DFT results

| Compound | Symmetry | System | Functional | Remark | m$_e$* [mₑ] | experiment |
|---|---|---|---|---|---|---|
| RaAs2O6 | P-31m | - | r²SCAN | - | 0.41 | - |
| Ge$_6$H$_{16}$O$_4$P$_2$ | P$\bar{1}$ | - | GAM | doubtful | 0.60 | - |
| delafossite CuGaO2 | R-3m | +2.25% shear strain between [1-100] and [0001] | HSE | - | 0.46 | - |
| SnMgP$_2$O$_8$ | C2/m | biaxially strained by +1% in the (010) plane, cell otherwise fixed | r²SCAN | - | 0.57 | - |
| yttrium pyrosilicate | Fd$\bar{3}$m | under uniaxial strain of +1% in the [110] direction | GGA-PBEsol | doubtful | 1.26 | - |
| InAuGeSe$_4$ | I$\bar{4}$ | fixed AgInGeSe$_4$ cell | r²SCAN | - | 0.11 | - |
| carbon oxysulfide | R3m | P = 3 GPa | HSE06+D3 | - | 1.25 | - |
| BePbSTe | I$\bar{4}$m2 | - | r2SCAN+rVV10 | doubtful | 0.31 | - |
| cadmium indium sulfide | R$\bar{3}$m | fixed CdBi$_2$S$_4$ cell | rSCAN | - | 0.39 | unstrained CdIn2S4 (Fd-3m): electron mass 0.18 m_e |
| HgBe$_4$Te$_5$ | I$\bar{4}$m2 | - | r²SCAN | - | 0.78 | - |
| Zn$_2$HgCdTe$_4$ | Pm | biaxially strained by +2.4% in the (001) plane, cell otherwise fixed | HSE | - | 0.08 | - |
| C$_6$H$_{14}$N$_2$Te$_{10}$ | P$\bar{1}$ | - | rVV10 | - | 0.45 | - |
| RbLiGeF6 | P312 | - | HSE | - | 0.63 | - |
| Ag2InBiI6 | R3 | - | mBEEF | doubtful | 0.42 | - |
| NbBiSn$_2$O$_6$ | R3 | +4.5% [11$\bar{2}$0] uniaxial strain, lateral dimensions fixed | rev-vdW-DF2 | doubtful | 1.49 | - |
| monoclinic AlNbO4 | C2/m | +1.6% uniaxial strain along [010] | r²SCAN | doubtful | 1.33 | - |